Q: What does GGA-PBEsol give for Ta3NbCo8 in P3m1, #156?
A: The energy of formation is -0.24 eV per atom.

Task: estimate the GGA-PBE result for Ti2N2O in Cmc21, #36.
Answer: energy of formation -1.84 eV per atom

Task: estimate the GGA-PBE result for Ge2Ga2O5 in P-3m1, #164 (remark: doubtful: it includes the strain energy of another functional's geometry).
Answer: energy of formation -1.18 eV per atom

Q: What does r²SCAN give for Pb2TiSnO6 in Pmm2, #25?
A: The energy of formation is -2.05 eV per atom.

Task: estimate the r²SCAN result for Tl2Pb2CuO6 in I4/mmm, #139 (remark: doubtful: it includes the strain energy of another functional's geometry).
Answer: energy of formation -0.84 eV per atom

Task: estimate the RPBE result for Rb2NiTe2 in Immm, #71 (remark: doubtful: it includes the strain energy of another functional's geometry).
Answer: energy of formation -0.64 eV per atom

Q: What does PET-OMat-S (machine-learned potential) give for ThAu2Al2 in P4/nmm, #129?
A: The energy of formation is -0.73 eV per atom.

Task: estimate the DFT-LDA result for GaAlNP in P3m1, #156.
Answer: energy of formation -0.66 eV per atom

Q: What does PET-OMat-S (machine-learned potential) give for CaZrCo4Si4 in C2/m?
A: The energy of formation is -0.70 eV per atom.

Q: What does r²SCAN give for WTaTe4 in P-6m2, #187 (remark: doubtful: it includes the strain energy of another functional's geometry)?
A: The energy of formation is -0.24 eV per atom.

Q: What does GGA-PBE give for CsPbBr2I in Pmmm, #47?
A: The energy of formation is -1.27 eV per atom.

Q: What does GGA-PBEsol give for Ba2AlTaO6 in P4/mmm?
A: The energy of formation is -3.11 eV per atom.

Task: estimate the MACE-MPA-0 (machine-learned potential) result for In5P3As2 in R3m, #160.
Answer: energy of formation -0.23 eV per atom

Task: estimate the DFT-LDA result for PbMgSSe in P3m1, #156 (remark: doubtful: it includes the strain energy of another functional's geometry).
Answer: energy of formation -0.80 eV per atom

Task: estimate the PBE+U result for Mg6VO8 in I4/mmm, #139.
Answer: energy of formation -2.96 eV per atom

Task: estimate the DFT-LDA result for Y6InC2Pb in P4/mmm, #123.
Answer: energy of formation -0.65 eV per atom

Task: estimate the revPBE result for HgZnSTe in P3m1, #156.
Answer: energy of formation -0.38 eV per atom

Task: estimate the GGA-PBE result for TaNbO5 in Pmn21, #31 (remark: doubtful: it includes the strain energy of another functional's geometry).
Answer: energy of formation -2.80 eV per atom

Q: What does PET-OMat-S (machine-learned potential) give for RuCoPtSi6 in P-3m1, #164 (P-3m1 site ordering, fraction of unlike pairs = 33%)?
A: The energy of formation is -0.40 eV per atom.

Q: What does r²SCAN give for Nb4NiSi in P4/mcc, #124 (remark: doubtful: it includes the strain energy of another functional's geometry)?
A: The energy of formation is -0.38 eV per atom.

Q: What does rev-vdW-DF2 give for Sn2Ge2SeTe3 in Pm?
A: The energy of formation is -0.20 eV per atom.

In experiments on NbC (fcc, Fm-3m), the formation enthalpy is -140.6 kJ/mol (298 K).
Q: What does TPSS give for NbC in P-6m2, #187 (remark: doubtful: it includes the strain energy of another functional's geometry)?
A: The energy of formation is -0.27 eV per atom.

Task: estimate the GGA-PBEsol result for Zr5CrN6 in Pmmm.
Answer: energy of formation -1.70 eV per atom

Task: estimate the rev-vdW-DF2 result for Cd3SeTe2 in P3m1 (remark: doubtful: it includes the strain energy of another functional's geometry).
Answer: energy of formation -0.43 eV per atom

Task: estimate the PW91 result for Ti2P4Te in P-6m2.
Answer: energy of formation 0.01 eV per atom

Task: estimate the r2SCAN+D3(BJ) result for In3Ga2Sb2As3 in R3m, #160 (remark: doubtful: it includes the strain energy of another functional's geometry).
Answer: energy of formation -0.26 eV per atom

Task: estimate the r²SCAN result for HfTa2NbC4 in P2/m.
Answer: energy of formation -0.86 eV per atom

Q: What does r²SCAN give for LuTaO4 in P2/c (remark: doubtful: it includes the strain energy of another functional's geometry)?
A: The energy of formation is -3.63 eV per atom.

Q: What does GGA-PBE give for InAlN2 in P3m1, #156?
A: The energy of formation is -0.53 eV per atom.

Task: estimate the GGA-PBE result for Pr3MnSi2 in Pnma, #62.
Answer: energy of formation -0.46 eV per atom

Task: estimate the PET-OMAD-S (machine-learned potential) result for K4P3I3 in Cm, #8.
Answer: energy of formation -0.75 eV per atom

Measurements on CdGa2O4 (cubic) find a formation enthalpy of -1355.6 kJ/mol (298 K).
Task: estimate the MACE-MPA-0 (machine-learned potential) result for CdGa2O4 in I-4, #82.
Answer: energy of formation -1.77 eV per atom